First-principles data

[HISS] monoclinic hafnium dioxide, complex of hydrogen in an interstitial position and nitrogen in an interstitial position, total spin moment of 1 μB in the +1 charge state and 0 μB in the 0 charge state, with a metastable structure in the 0 charge state (remark: one charge is never the lowest (negative U); the host also self-traps holes; such barriers missed their lab check, and real ones can be far lower): classical capture barrier from the configuration-coordinate curves (hole capture at charge 0) = 0.28 eV, Marcus capture barrier (hole capture at charge 0) = 0.20 eV
[r2SCAN] α-quartz silicon dioxide (space group No. 154), lithium in an interstitial position, net spin moment: 1 μB for charge 0, 0 μB for charge -1 (remark: one charge is never the lowest (negative U); one vibration describes it poorly; such barriers missed their lab check, and real ones can be far lower): classical capture barrier from the configuration-coordinate curves (electron capture at charge 0) = 1.97 eV
[HSE06] diamond cubic elemental silicon (space group No. 227), iron on a lattice site, net spin moment: 3 μB for charge +1, 4 μB for charge 0 (remark: the spin is unsure; the carrier changes its orbital on the way; from an extrapolated curve; such barriers missed their lab check, and real ones can be far lower): classical capture barrier from the configuration-coordinate curves (hole capture at charge 0) = 0.01 eV
[HSE06] wurtzite gallium(III) nitride, tungsten in an interstitial position, total spin moment of 1 μB in the +3 charge state and 2 μB in the +2 charge state, with a metastable structure in the +3 charge state (remark: the carrier changes its orbital on the way; such barriers missed their lab check, and real ones can be far lower): classical capture barrier from the configuration-coordinate curves (electron capture at charge +3) = 0.52 eV, Marcus capture barrier (electron capture at charge +3) = 0.60 eV, Marcus capture barrier (hole capture at charge +2) = 0.18 eV
[r2SCAN] InGaZnO4 (space group P2/m), Zn on Ga's site, with its cations ordered, net spin 1 μB at charge 0 and 0 μB at charge -1 (remark: such barriers missed their lab check, and real ones can be far lower): classical capture barrier from the configuration-coordinate curves (electron capture at charge 0) = 0.59 eV
[HSE06] β-trisilicon tetranitride, nitrogen vacancy, on N bonded to 3 Si at 1.73 Å on average, magnetization 0 μB per cell at charge +3 and 1 μB per cell at charge +2 (remark: one charge is never the lowest (negative U); from an extrapolated curve; such barriers missed their lab check, and real ones can be far lower): classical capture barrier from the configuration-coordinate curves (electron capture at charge +3) = 1.02 eV
[DD-r2SCAN] bixbyite indium sesquioxide, indium-site iron, on In bonded to 6 O at 2.18 Å on average, magnetization 3 μB per cell at charge +2 and 4 μB per cell at charge +1, not the lowest-energy form at charge +1 (remark: the host also self-traps holes; such barriers missed their lab check, and real ones can be far lower): classical capture barrier from the configuration-coordinate curves (hole capture at charge +1) = 0.01 eV, Marcus capture barrier (hole capture at charge +1) = 0.02 eV
[HSE06] beta-gallia (space group No. 12), gallium-site nickel, on Ga bonded to 6 O at 2.00 Å on average, magnetization 1 μB per cell at charge 0 and 2 μB per cell at charge -1 (remark: a lower electronic state was found; such barriers missed their lab check, and real ones can be far lower): classical capture barrier from the configuration-coordinate curves (electron capture at charge 0) = 0.31 eV, Marcus capture barrier (electron capture at charge 0) = 0.36 eV